rock-salt TlCl, point defect Cu(i) (q = 0), 32-atom host supercell, Tl-rich regime / DFT-PBE (remark: doubtful: it includes the strain energy of another functional's geometry) / defect formation enthalpy ΔHf: 2.13 eV
tetragonal YNaAsBr (space group P4/mmm), point defect V(Br) (q = 0), supercell size: 32 atoms / DFT-PBEsol / D(E) averaged from about 0.4 eV below to about 0.4 eV above EF: 0.135 states/eV per atom
rhombohedral WMo3TaY (space group R3m) / MACE-MPA-0 (machine-learned potential) / aggregate shear-wave velocity VS: 2.237 km/s / ΘD (elastic): 284.1 K
orthorhombic ordered Hf0.5Ti0.5O2 (space group Pmc2_1), point defect Sc(Ti), 1/4 substitution / DFT-PBEsol / calculated largest Eg near the Fermi energy: 3.013 eV / calculated HOMO-LUMO gap: 0.000 eV; vs lab value: Hf0.5Ti0.5O2 (orthorhombic, Pbcn): optical gap 3.42 eV (nanostructure, nanocrystalline sputtered film, allowed indirect transition, optical transmission)
trigonal GaIn3Se3S (space group P3m1) / PBE+D3(BJ) / cell parameter a: 3.926 angstrom / lattice constant c: 16.32 angstrom
monoclinic Ge2Si2C (space group Cm), point defect Al(Ge) (next to 4 Ge), 1/12 substitution / DFT-PBE / D(E) averaged from about 0.4 eV below to about 0.4 eV above EF: 0.177 states/eV per atom
(100)-oriented tetragonal NbCrO4 surface (space group I-4m2), film thickness 3.9 Å / AM05 / electron affinity (EA): 4.55 eV
CuAu-ordered In0.5Ga0.5Sb, point defect V(Ga) (q = 0), relative to the pure elements, supercell of 32 atoms / PET-OMat-S (machine-learned potential) / defect formation enthalpy ΔHf: 1.87 eV
SnHf3Se2S6, point defect Se(S) (q = 0) (next to 2 Hf and 1 Sn) in a sheet, relative to the pure elements, supercell of 36 atoms / DFT-r2SCAN / defect formation enthalpy ΔHf: 0.32 eV
(10-10)-oriented hexagonal SiC surface (space group P6_3/mmc), film thickness 9.9 Å / DFT-PBE / D(E) averaged from about 0.2 eV below to about 0.2 eV above EF: 0.435 states/eV per atom
rock-salt ZrC (space group Fm-3m) / DFT (LDA) / D(E) averaged from about 0.2 eV below to about 0.2 eV above EF: 0.156 states/eV per atom / mean Fermi speed: 5.589 10⁵ m/s
(110)-oriented NaCl-type HfC surface, film thickness 11.3 Å / revPBE (remark: doubtful) / density of states at the Fermi level: 0.305 states/eV per atom